Computed values

compound, space group, case, method, remark, result
Ru4Ir, R-3m, "Cu_Ir defect, 1/7 substitution", DFT-HSE06, -, density of states N(E) averaged over approximately E_F ± 0.4 eV 0.797 states/eV per atom
KLaTa2O6, Fm-3m, "Ca_K defect, 1/4 substitution", DFT-r2SCAN, -, density of states N(E) averaged over approximately E_F ± 0.4 eV 0.300 states/eV per atom
Y6AsN2S2, C2/m, "Sc substituting for Y (site 1 of 2), 1 in 24", r2SCAN+D3(BJ)-ATM, -, density of states N(E) averaged over approximately E_F ± 0.4 eV 0.368 states/eV per atom
W5Si3 (pentatungsten trisilicide), C2/c, "Zr_W defect (15-fold site), 1/20 substitution", DFT-r2SCAN, -, density of states N(E) averaged over approximately E_F ± 0.4 eV 0.484 states/eV per atom
Nb4Ga2BC, P-31m, -, DFT-PBEsol, -, density of states N(E) averaged over approximately E_F ± 0.4 eV 0.361 states/eV per atom
PdNi3Au3In3, P3m1, "V_Au (q = 0) defect (next to 3 Au, 3 In and 5 Ni), 30-atom host supercell", DFT-PBEsol, -, density of states N(E) averaged over approximately E_F ± 0.4 eV 0.590 states/eV per atom
Zr2FePd9, P4/mmm, "C_i (q = 0) defect, 24-atom host supercell", DFT-PBEsol, "doubtful: the average over energy may be far from the value at the Fermi level itself, and can even change the other way", density of states N(E) averaged over approximately E_F ± 0.4 eV 0.454 states/eV per atom
SrCuBi, P-6m2, "Te substituting for Bi, 1 in 8", r2SCAN+rVV10+SOC, -, density of states N(E) averaged over approximately E_F ± 0.4 eV 0.262 states/eV per atom
CuAsSe, Pnma, "V_Cu (q = 0) defect, 24-atom host supercell", vdW-DF-C09, -, density of states N(E) averaged over approximately E_F ± 0.4 eV 0.233 states/eV per atom
Ti2Nb2C3N, R-3m, -, DFT-HSE06, -, density of states N(E) averaged over approximately E_F ± 0.4 eV 0.273 states/eV per atom
famatinite Cu3SbS4, I-42m, "Ta_Cu defect (site 1 of 2), 1/12 substitution", DFT-PBEsol, -, density of states N(E) averaged over approximately E_F ± 0.4 eV 0.307 states/eV per atom
L12 Ni3Fe, -, "Ti_Ni defect, 1/24 substitution", DFT-r2SCAN, doubtful, density of states N(E) averaged over approximately E_F ± 0.4 eV 0.649 states/eV per atom; DOS spin polarization near E_F -57.95 %; net spin magnetic moment per cell 39.74 μ_B; maximum atom-resolved spin moment 3.199 μ_B
Ru2Al3, I4/mmm, -, rVV10, -, density of states N(E) averaged over approximately E_F ± 0.4 eV 0.342 states/eV per atom
RuCuAl6, P2/m, "V_Cu (q = 0) defect, 32-atom host supercell", DFT-HSE06, -, density of states N(E) averaged over approximately E_F ± 0.4 eV 0.309 states/eV per atom
Hf3Si2, P4/mbm, -, r2SCAN+D3(BJ)+SOC, -, density of states N(E) averaged over approximately E_F ± 0.4 eV 0.621 states/eV per atom
TiWMn4, F-43m, -, AM05, -, density of states N(E) averaged over approximately E_F ± 0.4 eV 1.454 states/eV per atom
SnPtS2Te2, P3m1, -, HSE12s, -, density of states N(E) averaged over approximately E_F ± 0.4 eV 0.181 states/eV per atom
Ni2CuZn5, I4/mmm, "Pd_Cu defect, 1/4 substitution", DFT-r2SCAN, -, density of states N(E) averaged over approximately E_F ± 0.4 eV 0.390 states/eV per atom
BaMn3O6, C2/m, "C_O defect (site 6 of 7), 1/24 substitution", HSE12s, not the ground state; doubtful: the cell isn't fully relaxed, density of states N(E) averaged over approximately E_F ± 0.4 eV 0.002 states/eV per atom; net spin magnetic moment per cell 42 μ_B; maximum atom-resolved spin moment 3.535 μ_B
Sc3CoCu2, Cmmm, -, DFT-r2SCAN, -, density of states N(E) averaged over approximately E_F ± 0.4 eV 0.649 states/eV per atom; DOS spin polarization near E_F -1.98 %; maximum atom-resolved spin moment 1.220 μ_B
TaVSi, P4/nmm, -, WC, -, density of states N(E) averaged over approximately E_F ± 0.4 eV 0.558 states/eV per atom
Os2PO5, I41/amd, -, DFT-HSE06, -, density of states N(E) averaged over approximately E_F ± 0.4 eV 0.042 states/eV per atom
La2ScPd4Si3, P-4m2, "V_Pd (q = 0) defect (site 3 of 3), 30-atom host supercell", HISS, -, density of states N(E) averaged over approximately E_F ± 0.4 eV 0.480 states/eV per atom
TaSnS4, P21/m, "vanadium-for-tantalum substitution, 1/4 substitution", HSE06+D3(BJ), -, density of states N(E) averaged over approximately E_F ± 0.4 eV 0.070 states/eV per atom; DOS spin polarization near E_F -55.69 %; net spin magnetic moment per cell 2 μ_B; maximum atom-resolved spin moment 2.147 μ_B